{"formula": "MnEuSrSe3", "sg": "Cmcm", "xc": "r2SCAN+rVV10", "mean Bader charge (Sr) [e]": 1.53, "mean Bader charge (Eu) [e]": 1.45, "mean Bader charge (Mn) [e]": 0.95, "mean Bader charge (Se) [e]": -1.31}
{"formula": "MgLiKO2", "sg": "C2/m", "xc": "r2SCAN shifted to the HSE06 gap", "refractive index at long wavelengths": 1.64, "electronic permittivity": 2.68, "refractive index at 589 nm": 1.66, "birefringence at long wavelengths": 0.033, "birefringence at 589 nm": 0.036, "Abbe number": 42}
{"formula": "Sn4Pt3MgBa2", "sg": "P-4m2", "xc": "r²SCAN", "states at Fermi level with spin-orbit coupling [per eV per atom]": 0.45}
{"formula": "AuPtSr5", "sg": "P2_1/m", "xc": "r²SCAN", "nearest neighbours (Sr–Pt) [Å]": 3.05, "nearest neighbours (Sr–Au) [Å]": 3.16}
{"formula": "Nd2WO6", "sg": "C2/c", "xc": "r²SCAN", "mean Bader charge (Nd) [e]": 2.26, "mean Bader charge (W) [e]": 3.05, "mean Bader charge (O) [e]": -1.26}
{"formula": "Pd2CuNa2O6", "sg": "C2/m", "xc": "r²SCAN", "formation energy [eV/atom]": -0.97}
{"formula": "CsAtCl6", "sg": "R-3m", "xc": "r2SCAN shifted to the HSE06 gap with spin–orbit coupling", "theoretical onset above band gap [eV]": 0.00, "onset of direct absorption at 10 per μm [eV]": 2.31, "direct absorption at 589 nm [per μm]": 2.0, "efficiency of an ideal solar cell 0.5 μm thick by direct absorption [%]": 20.6}
{"formula": "Hg2BrF3", "sg": "C2/m", "xc": "r2SCAN+rVV10", "mean Bader charge (Hg) [e]": 1.19, "mean Bader charge (Br) [e]": -0.29, "mean Bader charge (F) [e]": -0.69}
{"formula": "Pt7Pd6Y4", "sg": "Im-3m", "xc": "r²SCAN", "colour CIELAB (L*)": 79, "colour CIELAB (a*)": 2, "colour CIELAB (b*)": 0.00, "colour CIELAB (C*)": 2}
{"formula": "Rb3Ta2AsS11", "sg": "Cc", "xc": "r2SCAN+rVV10", "mean Bader basin volume (Rb) [Å³]": 27.2, "mean Bader basin volume (Ta) [Å³]": 12.0, "mean Bader basin volume (As) [Å³]": 22.5, "mean Bader basin volume (S) [Å³]": 28.2}
{"formula": "ZnAuLaAs2", "sg": "P3m1", "xc": "r²SCAN", "remark": "elastically unstable", "elastic constant (C11) [GPa]": 130, "elastic constant (C12) [GPa]": 44.5, "elastic constant (C13) [GPa]": 31.8, "elastic constant (C33) [GPa]": 120, "elastic constant (C44) [GPa]": -11.4, "elastic constant (C14) [GPa]": 0.9}
{"formula": "Ni4ZrHf", "sg": "F-43m", "xc": "r²SCAN", "states at Fermi level with spin-orbit coupling [per eV per atom]": 0.75, "cohesive energy with spin-orbit coupling [eV/atom]": 5.40}
{"formula": "C20H13BrO2S", "sg": "P-1", "xc": "r2SCAN with spin–orbit coupling", "valence spin splitting [meV]": 0.00, "valence spin splitting coefficient α [eV Å]": 0.00, "conduction spin splitting [meV]": 0.00, "conduction spin splitting coefficient α [eV Å]": 0.00}
{"formula": "K6CaCl8", "sg": "Fm-3m", "xc": "r2SCAN with spin–orbit coupling", "r2SCAN gap with the coupling [eV]": 6.02}
{"formula": "Rb3HfF7", "sg": "Cm", "xc": "r2SCAN shifted to the HSE06 gap", "refractive index at long wavelengths": 1.43, "electronic permittivity": 2.04, "refractive index at 589 nm": 1.44, "birefringence at long wavelengths": 0.001, "birefringence at 589 nm": 0.001, "Abbe number": 95}
{"formula": "BiCmO2Cl2", "sg": "P4mm", "xc": "r2SCAN shifted to the HSE06 gap", "onset of direct absorption at 1 per μm [eV]": 4.01, "theoretical onset above band gap [eV]": 0.38, "onset of direct absorption at 10 per μm [eV]": 5.06, "direct absorption at 589 nm [per μm]": 0.00, "efficiency of an ideal solar cell 0.5 μm thick by direct absorption [%]": 0.0}
{"formula": "PuMnAgO6", "sg": "P-31c", "xc": "r²SCAN", "nearest neighbours (Mn–O) [Å]": 1.90, "nearest neighbours (Pu–O) [Å]": 2.01, "nearest neighbours (Ag–O) [Å]": 2.36}
{"formula": "C12H8F2N2", "sg": "P21/c", "xc": "r2SCAN+rVV10", "mean Bader charge (C) [e]": 0.14, "mean Bader charge (H) [e]": 0.09, "mean Bader charge (N) [e]": -0.52, "mean Bader charge (F) [e]": -0.69}
{"formula": "AgGaSnS4", "sg": "I-4", "xc": "r2SCAN+rVV10", "electron effective mass [m_e]": 0.27}
{"formula": "Tl2Tm2PaS6", "sg": "C2/m", "xc": "r2SCAN+rVV10", "electron effective mass [m_e]": 1.80}
{"formula": "WTa7", "sg": "R-3m", "xc": "r²SCAN", "reflectance (450 nm) [%]": 45, "reflectance (550 nm) [%]": 41, "reflectance (633 nm) [%]": 45, "reflectance (650 nm) [%]": 49}
{"formula": "NaRb2PBr6", "sg": "Fm-3m", "xc": "r2SCAN with spin–orbit coupling", "valence spin splitting [meV]": 0.00, "valence spin splitting coefficient α [eV Å]": 0.00, "conduction spin splitting [meV]": 0.00, "conduction spin splitting coefficient α [eV Å]": 0.00}
{"formula": "Rh6ULi5", "sg": "Cmmm", "xc": "r²SCAN", "reflectance (450 nm) [%]": 55, "reflectance (550 nm) [%]": 58, "reflectance (633 nm) [%]": 60, "reflectance (650 nm) [%]": 60}
{"formula": "PtYSi3", "sg": "P2/m", "xc": "r²SCAN", "reflectance (450 nm) [%]": 46, "reflectance (550 nm) [%]": 46, "reflectance (633 nm) [%]": 47, "reflectance (650 nm) [%]": 47}